Computed values

β-trisilicon tetranitride in P6$_{3}$/m, complex formed by Mg replacing Si and a Si antisite on the N site, 3-fold Si-coordinated N site, mean distance 1.73 Å, total magnetic moment 1 μB for q = +2 and 0 μB for q = +1, metastable configuration for q = +2 / HSE (remark: such barriers missed their lab check, and real ones can be far lower) / Marcus activation energy for electron capture by the defect in charge state +2: 2.08 eV / classical h⁺ capture barrier (CCD curve crossing, q$_{initial}$ = +1): 0.04 eV / non-radiative hole-capture barrier by Marcus theory, starting from charge state +1: 0.02 eV
fluorinated monoclinic HfO2(-111), with 18.3 F per nm², reaction Hf* + F* + Hdmae(g) → Hf(dmae)* + HF(g) (dmae = 2-dimethylaminoethoxide) at a top Hf atom (originally bonded to 6 F; already out on the surface, 6.3 Å from its lattice site), in a rebuilt form of the surface, 1.31 nm² cell / r2SCAN+rVV10 (remark: not checked against measurements; the surface has many rebuilt forms, and lower ones may exist; the surface is metastable, as it has a lower form) / ΔE of ligand uptake: -0.85 eV
calcia(110) surface in Fm$\bar{3}$m, slab thickness 15.2 Å, 1×1 surface unit cell, geometry optimized, interplanar distance at the cut 1.69 Å, mixed Ca/O termination on both faces, Ca at depth 1.52 Å from the uppermost atom / r²SCAN / outward displacement from the ideal bulk position: 0.05 angstrom / in-plane shift Δr$_{∥}$ from the bulk lattice site: 0.00 angstrom / partial charge from Bader analysis: 1.50 e / d$_{min}$(Ca-O): 2.256 angstrom
amorphous phase of In-Ga-Zn-O with 4:2:3 cation stoichiometry, H atom (neighbours In at 1.89 Å (which has 4 O), In at 1.91 Å (4 O); nearest O at 2.78 and 2.85 Å) at an O vacancy holding one H (charge 0; as H on metal; the missing O was bonded to 3 In; nearest metals In at 2.1 Å, In at 2.2 Å, In at 2.3 Å, Ga at 3.0 Å and Zn at 3.4 Å) / LAK on r2SCAN geometries (remark: not checked against measurements; a learned potential made the glass; it may ionize in a larger cell; this form is never the stable one in HSE06) / ¹H Fermi contact hyperfine coupling: 26.5 MHz / smallest-magnitude principal value of the ¹H hyperfine tensor: 23.7 MHz / principal hyperfine parameter A$_{ii}$ of ¹H (second largest in magnitude): 24.4 MHz / ¹H hyperfine coupling tensor principal component (largest in magnitude): 31.5 MHz
interstitial F at the coincidence interface of tetragonal MoSi2(110) with two sheets of graphene, most stable site, one solute atom per 0.71 nm², matched at 4:13 surface cells, rotated by 13.9°, graphene strained by 2.1% and 1.8% / r2SCAN+rVV10 (remark: an idealized interface, with no sites tried inside the graphene) / d$_{min}$(F-Si) at the F solute: 1.70 angstrom / d$_{min}$(F-Mo) at the F solute: 2.27 angstrom / net Bader charge of the F solute: -0.91 e / V$_{Voronoi}$ of the F solute: 14.1 Å³
Si$_{28}$B$_{6}$P$_{4}$O$_{75}$ model of BPSG with three B and two P for every 14 Si, reaction Si-O + HCl → Si-Cl + H-O of one molecule with one Si-O bond, initial state with the molecule next to one 1.61 Å bond chosen for a low-lying TS, where the attacked Si has 4 O neighbors and the leaving O has 2 Si, at 140° to that bond / r2SCAN+rVV10 (remark: the glass is a bond-switching model) / Bader effective charge of the Si being attacked: 3.28 e / Bader charge on the leaving O atom: -1.62 e / AIM charge on the chlorine atom from the reactant molecule: -0.39 e / Bader charge q(H) of the transferred atom: 0.38 e
the aqueous cleavage of the Si-O bond of Si(NH2)(OH)2-OSiH3 (a cluster model of silicon oxynitride) by HF with H3PO4, 3 further explicit waters, etchant at 1 mol/L, its parts already together, associative path / r2SCAN-D4/SMD//B3LYP-D4 (remark: this method missed its lab check) / ΔG$_{RC}$ relative to isolated reactants (T = 25 °C): -15.2 kJ/mol / first transition-state free energy referenced to the reactants at infinite separation (silicon–fluorine bond formation, 25 °C): 3.0 kJ/mol / free energy of the adduct intermediate relative to the isolated reactants at 25 °C: -38.9 kJ/mol / Gibbs free energy of TS2 (Si–O bond cleavage with 2 H transfers) relative to the separated reactants at 25 °C: 9.0 kJ/mol / free energy of the product complex with respect to the isolated reactants at 25 °C: -2.4 kJ/mol
amorphous phase of In-Ga-Zn-O with 5:1:6 cation stoichiometry, Zn atom (bonded to 4 O; 2.21 Å from the defect) at an O vacancy holding two H (charge 0; as two H on metals; the missing O was bonded to 4 Zn; nearest metals Zn at 1.9 Å, Zn at 1.9 Å, Zn at 1.9 Å, Zn at 2.2 Å and Ga at 3.5 Å) / LAK on r2SCAN geometries (remark: such values missed their lab check; a learned potential made the glass) / QCC C_Q for Zn-67: 36.1 MHz
tungsten(IV) selenide, Se recoil, 2H polytype, 3-fold W-coordinated, 150-atom supercell at 0 K, r2SCAN+rVV10 lattice constants, recoil ~3° off a bond axis, pointing towards that neighbour, 3° from the nearest bond direction, 46° from the c axis, impact parameter 0.1 Å to the W atom 2.5 Å ahead, single trajectory at a 35.7 eV recoil / RPBE on r2SCAN geometries (remark: not checked against measurements) / trajectory's peak potential energy above that of the defect-free crystal: 25.71 eV
cubic gallium(III) arsenide, complex formed by C replacing As and an As monovacancy, charge +1, spin 1/2, about Cs symmetry, nucleus: As with 4 Ga at 2.45 to 2.48 Å, 2.45 Å from the atom with the most spin, mean of 2 alike / DD-PBE0 on HSE06 geometries (remark: this charge is never the stable one) / ⁷⁵As NQCC: 28.5 MHz / spin-up minus spin-down electron count in the atom's Voronoi cell: 0.030 electrons
hexagonal lanthanum(III) oxide in P$\bar{3}$m1, complex formed by Al replacing La and Zr replacing La, charge 0, spin 1/2, about Cs symmetry, nucleus: O with 1 Al at 1.84 Å, 1 Zr at 2.20 Å and 2 La at 2.49 Å, 2.2 Å from the atom with the most spin / r2SCAN on HSE06 geometries (remark: this charge is never the stable one; in a test radical the isotropic part was over 25% off the all-electron value) / isotropic hyperfine interaction with the oxygen-17 nucleus: -9.81 MHz / uniaxial hyperfine constant b of the oxygen-17 nucleus (A∥ = a + 2b): -1.27 MHz
V_O in amorphous Ga-Sn-O (Ga:Sn = 1:1 at. ratio), Fermi energy at E$_{C}$, chemical potential set by ½O$_{2}$ / DD-PBE0 (remark: a learned potential made the glass; not checked against measurements) / standard deviation of the formation energy over sites, charge state +2: 0.88 eV
amorphous InGaZnO$_{4}$ surface carrying 6.9 × 10¹⁴ OH/cm², band of the In-O stretch of OH bonded to Al and In (mixed with the bend of OH bonded to Al and In; the higher in wavenumber of 2 such; one mode per cell) at the reacting site before the step O-H* + O-AlMe2* → (O)2AlMe* + CH4 (earlier: AlMe3 monomer binds at O-H and loses Me as CH4), 1.2 nm² per periodic cell / r2SCAN+rVV10 (remark: one small patch, and a learned potential made the glass; noisy force constants) / axial component of the bond's Cartesian interatomic force constant: 5.8 eV/Å² / proportion of the band due to the named motion: 30 %
shorted MIM capacitor with a wurtzite Al$_{0.86}$Sc$_{0.14}$N(0001) dielectric and Ta(111) electrodes, 8 cation planes thick, ordered alloy with zigzag chains of the rarer cation, bcc Ta strained to fit the film, abrupt single-domain model, at the interface that the polarization points toward / r2SCAN+rVV10 (remark: not checked against measurements; an electrode reconstructed) / interface distance d from the film's terminal cations to the electrode's first atomic layer: 1.96 angstrom / out-of-plane buckling of the electrode's atomic layer adjacent to the film: 0.03 angstrom / Q$_{Bader}$/A of the electrode's nearer half: -1.20 e/nm² / average Bader charge per N atom in the film's outermost N layer: -2.32 e / largest outward offset of the film's N from its terminal cation layer: -0.48 angstrom
bixbyite yttrium(III) oxide, complex formed by an Y monovacancy and interstitial H, charge -1, spin 1/2, on the Y site with 6 O at a mean 2.28 Å, about C1 symmetry, nucleus: O with 4 Y at 2.28 to 2.35 Å, 2.81 Å from the atom with the most spin / PBEsol on HSE06 geometries (remark: this charge is never the stable one) / isotropic hyperfine interaction with the oxygen-17 nucleus: -10.2 MHz / uniaxial hyperfine constant b of the oxygen-17 nucleus (A∥ = a + 2b): -16.9 MHz / spin-up minus spin-down electron count in the atom's Voronoi cell: 0.110 electrons
hexagonal boron nitride, complex formed by Be replacing B and a B monovacancy, at the measured lattice, charge -1, spin 1/2, about C1 symmetry, nucleus: N with 1 B at 1.44 Å, 1 N at 1.59 Å and 1 Be at 1.75 Å, 2.66 Å from the atom with the most spin / HSE / l = 1 component of the spin population in the atom's PAW sphere: 0.025 electrons